{"formula": "K2GeF6", "sg": "P-3m1", "case": "neutral potassium-site vacancy, relative to the pure elements, supercell of 27 atoms", "xc": "vdW-DF-cx", "remark": "doubtful: it includes the strain energy of another functional's geometry", "E_f [eV]": 7.63}
{"formula": "Ti3C2As", "sg": "P6_3/mmc", "case": "neutral carbon-site vacancy, relative to the pure elements, supercell of 48 atoms", "xc": "r2SCAN+D3(BJ)", "remark": "doubtful: it includes the strain energy of another functional's geometry", "E_f [eV]": 2.47}
{"formula": "wurtzite InN", "sg": "P63mc", "case": "neutral N vacancy, 36-atom cell, In-rich", "xc": "PET-OMat-S (machine-learned potential)", "E_f [eV]": 1.11}
{"formula": "Ag3Zn3Al", "sg": "P63/m", "case": "neutral Zn-on-Al antisite, 28-atom cell, from the pure elements", "xc": "N12", "remark": "doubtful: it includes the strain energy of another functional's geometry", "E_f [eV]": -0.04}
{"formula": "HfRe3S4Te4", "sg": "R3m", "case": "neutral Hf interstitial, 24-atom cell, from the pure elements", "xc": "TM", "remark": "doubtful: it includes the strain energy of another functional's geometry", "E_f [eV]": 0.10}
{"formula": "Ba3CaMg2", "sg": "P4/mmm", "case": "neutral calcium-site vacancy, relative to the pure elements, supercell of 24 atoms", "xc": "MACE-MPA-0 (machine-learned potential)", "E_f [eV]": 0.63}
{"formula": "As2O3", "case": "neutral oxygen-site vacancy (site 2 of 3) in a sheet, oxygen-rich, 20 atoms/cell", "xc": "r2SCAN+rVV10", "remark": "doubtful: it includes the strain energy of another functional's geometry", "E_f [eV]": 3.21}
{"formula": "PtNi5Al6", "sg": "P4/mmm", "case": "neutral nickel on the platinum site, relative to the pure elements, supercell of 48 atoms", "xc": "DFT-PBEsol", "E_f [eV]": 0.50}
{"formula": "Pt5NiGe3", "sg": "Cm", "case": "neutral germanium on the platinum site (site 3 of 3), relative to the pure elements, supercell of 27 atoms", "xc": "DFT-r2SCAN", "E_f [eV]": 2.12}
{"formula": "MgGaSnN3", "sg": "Cc", "case": "neutral gallium on the magnesium site, relative to the pure elements, supercell of 36 atoms", "xc": "PET-OMat-S (machine-learned potential)", "E_f [eV]": 1.18}
{"formula": "ScHf3Al8", "sg": "P3m1", "case": "neutral nitrogen interstitial, relative to the pure elements, supercell of 36 atoms", "xc": "DFT-PBEsol", "E_f [eV]": -0.94}
{"formula": "Co4NiCu3", "sg": "R-3m", "case": "neutral nickel-site vacancy, relative to the pure elements, supercell of 32 atoms", "xc": "PET-OMat-S (machine-learned potential)", "E_f [eV]": 1.36}
{"formula": "BaPd2PSb", "sg": "I4/mmm", "case": "neutral barium-site vacancy, relative to the pure elements, supercell of 30 atoms", "xc": "PET-OMat-S (machine-learned potential)", "E_f [eV]": 3.70}
{"formula": "Fe3Co2PtNi6", "sg": "Pmm2", "case": "neutral nickel on the iron site (next to 2 Co and 10 Ni), relative to the pure elements, supercell of 48 atoms", "xc": "DFT-r2SCAN", "E_f [eV]": 0.75}
{"formula": "TiNbSi2As2", "sg": "P4mm", "case": "neutral arsenic-site vacancy (next to 4 As, 4 Nb and 1 Ti), relative to the pure elements, supercell of 24 atoms", "xc": "SCAN", "remark": "doubtful: it includes the strain energy of another functional's geometry", "E_f [eV]": 3.03}
{"formula": "La2Ni3AuAs4", "sg": "P-4m2", "case": "neutral arsenic-site vacancy (site 3 of 3), relative to the pure elements, supercell of 40 atoms", "xc": "DFT-r2SCAN", "E_f [eV]": 1.05}
{"formula": "Nb8AsP7", "sg": "P1", "case": "neutral niobium-site vacancy (site 1 of 5), relative to the pure elements, supercell of 32 atoms", "xc": "MACE-MPA-0 (machine-learned potential)", "E_f [eV]": 2.86}
{"formula": "V7Zn", "sg": "R-3m", "case": "neutral vanadium-site vacancy (next to 13 V and 1 Zn), zinc-rich, 32 atoms/cell", "xc": "PET-MAD-S 1.6 (machine-learned potential)", "E_f [eV]": 2.79}
{"formula": "Ti4PdS8", "sg": "I-4m2", "case": "neutral Pd-on-Ti antisite, 26-atom cell, from the pure elements", "xc": "AM05", "remark": "doubtful: it includes the strain energy of another functional's geometry", "E_f [eV]": 3.39}
{"formula": "TaSnPt2Se8", "sg": "Pm", "case": "neutral native tantalum interstitial, relative to the pure elements, supercell of 24 atoms", "xc": "HSE06+D3(BJ)", "remark": "doubtful: it includes the strain energy of another functional's geometry", "E_f [eV]": 0.21}
{"formula": "Pd5Al6", "sg": "C2/m", "case": "neutral palladium-site vacancy (site 1 of 3), aluminum-rich, 33 atoms/cell", "xc": "DFT-HSE06", "remark": "doubtful: it includes the strain energy of another functional's geometry", "E_f [eV]": 0.42}
{"formula": "PtAu3", "sg": "Pmmm", "case": "neutral platinum on the gold site (next to 8 Au and 4 Pt), platinum-rich, 32 atoms/cell", "xc": "DFT-HSE06", "remark": "doubtful: it includes the strain energy of another functional's geometry", "E_f [eV]": 0.17}
{"formula": "Li2MgSi", "sg": "F-43m", "case": "neutral lithium-site vacancy (next to 4 Li and 4 Mg), relative to the pure elements, supercell of 64 atoms", "xc": "DFT (LDA)", "remark": "doubtful: it includes the strain energy of another functional's geometry", "E_f [eV]": 0.14}
{"formula": "HfZrAsP", "sg": "P-6m2", "case": "neutral hafnium on the zirconium site, relative to the pure elements, supercell of 32 atoms", "xc": "r2SCAN+SOC", "remark": "doubtful: it includes the strain energy of another functional's geometry", "E_f [eV]": 0.33}
{"formula": "Ta2Nb6AsP7", "sg": "Amm2", "case": "neutral native phosphorus interstitial, relative to the pure elements, supercell of 32 atoms", "xc": "N12", "remark": "doubtful", "E_f [eV]": 2.40}
{"formula": "HfTi2C2N", "sg": "P3m1", "case": "neutral carbon-site vacancy (next to 6 Ti), relative to the pure elements, supercell of 54 atoms", "xc": "vdW-DF2", "remark": "doubtful: it includes the strain energy of another functional's geometry", "E_f [eV]": 1.36}
{"formula": "Cs2V5O13", "sg": "I4mm", "case": "neutral cesium-site vacancy, relative to the pure elements, supercell of 40 atoms", "xc": "DFT-PBEsol", "E_f [eV]": 3.63}
{"formula": "Si2CGe", "sg": "Cm", "case": "neutral silicon-site vacancy (site 8 of 8), relative to the pure elements, supercell of 48 atoms", "xc": "r2SCAN+SOC", "remark": "doubtful: it includes the strain energy of another functional's geometry", "E_f [eV]": 0.08}
{"formula": "SrRh2P2", "sg": "P3_221", "case": "neutral rhodium-site vacancy (site 1 of 2), relative to the pure elements, supercell of 30 atoms", "xc": "DFT-PBEsol", "E_f [eV]": 2.92}
{"formula": "Zr2VCo3", "sg": "R-3m", "case": "neutral zirconium-site vacancy, relative to the pure elements, supercell of 24 atoms", "xc": "DFT (LDA)", "remark": "doubtful: it includes the strain energy of another functional's geometry", "E_f [eV]": 2.68}
{"formula": "La2Pd3InSi4", "sg": "P-4m2", "case": "neutral indium on the silicon site (site 2 of 3), relative to the pure elements, supercell of 30 atoms", "xc": "PET-OMat-S (machine-learned potential)", "E_f [eV]": 0.87}
{"formula": "Pt2CuAl2", "sg": "P4/mbm", "case": "neutral copper-site vacancy, relative to the pure elements, supercell of 30 atoms", "xc": "DFT-HSE06", "remark": "doubtful: it includes the strain energy of another functional's geometry", "E_f [eV]": 0.57}